Calculated properties

formula & symmetry & theory & remark & result \\
\hline
Mn2Hg2S3Te & Pmmm & DFT (r2SCAN) & not the ground state & net magnetization 1.23 μ_B/atom \\
Ti$_{6}$TaAl$_{5}$ & #10 & MACE-MPA-0 (machine-learned potential) & - & lowest zone-center optical phonon frequency (negative if imaginary) 103.5 cm-1 \\